| Formula | System | Functional | Result |
|---|---|---|---|
| gaseous SnH2Br⁺ | singlet, cation of: bromodihydridotin | ωB97X-D3(BJ) | Sn–H distance (center to ligand) 1.677 Å; Sn–Br separation 2.358 Å; smallest Br–Sn–H bond angle 116 degrees; largest angle subtended at Sn by Br and H 117 degrees; H–Sn–H angle 127 degrees |
| gaseous SnH2F⁺ | singlet, cation of: fluorodihydridotin | ωB97X-D3(BJ) | Sn–H distance (center to ligand) 1.671 Å; Sn–F separation 1.863 Å; angle F-Sn-H 111 degrees; H–Sn–H angle 138 degrees |
| gaseous SnH3(SH) | - | PBE0-D3(BJ) | Sn-H bond length (central atom to ligand) 1.707 Å; Sn-S bond length (central atom to ligand) 2.408 Å; q(Sn) of the central atom, IAO 0.69 e; QTAIM charge on the central Sn 1.46 e |
| gaseous SnH2(py) | name: dihydrido(pyridine)tin | ωB97X-D3(BJ) | Sn–H distance (center to ligand) 1.772 Å; Sn–N separation 2.341 Å; H–Sn–H angle 92 degrees; angle H-Sn-N 86 degrees |
| gaseous SnH3(SiH3) | - | PBE0-D3(BJ) | Sn-H bond length (central atom to ligand) 1.709 Å; Sn-Si bond length (central atom to ligand) 2.561 Å; q(Sn) of the central atom, IAO 0.43 e; QTAIM charge on the central Sn 1.07 e |